Crystal; Symmetry; experiment; Functional; Result
Yb2HfZrSb2; P-4m2; -; r²SCAN+rVV10; "mass density 9.39 g cm⁻³; formation energy with respect to competing phases 46 meV/atom; cohesive energy per atom 4.68 eV/atom; density of states at the Fermi energy 0.74 per eV per atom"
CsCu4Se3; P4/mmm; -; DFT (PBE); "mass density 5.96 g cm⁻³; formation energy with respect to competing phases 19 meV/atom; cohesive energy per atom 3.20 eV/atom; density of states at the Fermi energy 0.48 per eV per atom"
farringtonite (magnesium orthophosphate); -; density = 2.76 g/cm³ (farringtonite); r2SCAN meta-GGA; "mass density 2.77 g cm⁻³; formation energy with respect to competing phases -53 meV/atom; cohesive energy per atom 5.51 eV/atom"
Ra2P2O7; Pnma; -; r2SCAN meta-GGA; "mass density 5.36 g cm⁻³; formation energy with respect to competing phases -27 meV/atom; cohesive energy per atom 5.65 eV/atom"
Er5Pt3; P63/mcm; -; r2SCAN meta-GGA; "mass density 12.98 g cm⁻³; formation energy with respect to competing phases 32 meV/atom; density of states at the Fermi energy 0.81 per eV per atom"
Cs3As2Cl9; P-3m1; -; r²SCAN+rVV10; "mass density 3.49 g cm⁻³; formation energy with respect to competing phases -53 meV/atom; cohesive energy per atom 3.05 eV/atom"
ThCr2Si2-type LaCo2P2; I4/mmm; -; r2SCAN meta-GGA; "mass density 6.64 g cm⁻³; formation energy with respect to competing phases -8 meV/atom; cohesive energy per atom 5.04 eV/atom; density of states at the Fermi energy 0.49 per eV per atom"
Pd2CdPb; Fm-3m; -; r2SCAN meta-GGA; "mass density 11.95 g cm⁻³; formation energy with respect to competing phases 62 meV/atom; cohesive energy per atom 3.33 eV/atom; density of states at the Fermi energy 0.31 per eV per atom"